| crystal | space group | system | method | remark | result |
|---|---|---|---|---|---|
| Ni₅Pt₃Ge₃Si₅ | Pm | +1% biaxial strain in the (001) plane | SevenNet-l3i5 (machine-learned potential) | - | strain-induced change in total energy 1.316 meV/atom; mean biaxial stress (tension positive) 1.517 GPa |
| MoW₂Si₆ | C222 | +1% uniaxial strain along [001], other dimensions held | CHGNet 0.3.0 (machine-learned potential) | - | strain-induced change in total energy 0.925 meV/atom; axial stress under uniaxial loading (tensile positive) 2.226 GPa |
| BN | P-6m2 | -1.6% biaxial strain in the (0001) plane | GFN1-xTB (tight binding) | - | strain-induced change in total energy 16.68 meV/atom; mean biaxial stress (tension positive) -18.74 GPa |
| wurtzite AlSb | - | +1.5% shear strain between [1-100] and [0001] | DFT (LDA) | - | strain-induced change in total energy 0.476 meV/atom; shear component of the stress tensor 0.354 GPa |
| rhombohedral KAsF₆ | - | +3% uniaxial strain along [11-20], other dimensions held | DFT-PBE | - | strain-induced change in total energy -0.178 meV/atom; axial stress under uniaxial loading (tensile positive) 0.602 GPa |
| BaSrTi2O6 | P4/mmm | -0.5% uniaxial strain along [001] | r²SCAN+D3(BJ) | - | strain-induced change in total energy 0.279 meV/atom; axial stress under uniaxial loading (tensile positive) -1.467 GPa |
| ordered Ge₀.₂₅Si₀.₇₅ | R3m | -1.5% biaxial strain in the (0001) plane | r²SCAN+rVV10 | - | strain-induced change in total energy 6.745 meV/atom; mean biaxial stress (tension positive) -3.546 GPa |
| beta-MnO2 | P42/mnm | +2.25% uniaxial strain along [110], other dimensions held | PET-OMat-S (machine-learned potential) | - | strain-induced change in total energy 5.763 meV/atom; axial stress under uniaxial loading (tensile positive) 8.013 GPa |
| AlGa₅N₆ | P3m1 | -3.6% biaxial strain in the (10-10) plane | GFN1-xTB (tight binding) | - | strain-induced change in total energy 21.70 meV/atom; mean biaxial stress (tension positive) -7.767 GPa |
| SnCuNi₂ | Ama2 | -1.2% biaxial strain in the (001) plane | PET-MAD-S 1.6 (machine-learned potential) | - | strain-induced change in total energy 2.957 meV/atom; mean biaxial stress (tension positive) -2.996 GPa |
| TiSiO₄ | C2 | -1% biaxial strain in the (001) plane | DFT-PBEsol | - | strain-induced change in total energy 0.793 meV/atom; mean biaxial stress (tension positive) -0.472 GPa |
| ZrO2 | P42/nmc | -2.25% uniaxial strain along [110] | rigid-ion Morse (force field) | doubtful | strain-induced change in total energy 11.46 meV/atom; axial stress under uniaxial loading (tensile positive) -14.95 GPa |
| Ge3Br2I4 | P-3m1 | -2% biaxial strain in the (0001) plane | optB88-vdW | - | strain-induced change in total energy 4.190 meV/atom; mean biaxial stress (tension positive) -0.977 GPa |
| Al₂Ga₂N₃As | Cm | +0.75% uniaxial strain along [001] | PET-OMAD-S (machine-learned potential) | - | strain-induced change in total energy 0.443 meV/atom; axial stress under uniaxial loading (tensile positive) 1.391 GPa |
| hexagonal-diamond Ge | P63/mmc | -0.8% biaxial strain in the (10-10) plane | optB86b-vdW | - | strain-induced change in total energy 1.442 meV/atom; mean biaxial stress (tension positive) -1.195 GPa |
| Ti₂ZrN₃ | Immm | -1% biaxial strain in the (001) plane | MACE-MPA-0 (machine-learned potential) | - | strain-induced change in total energy 2.950 meV/atom; mean biaxial stress (tension positive) -4.535 GPa |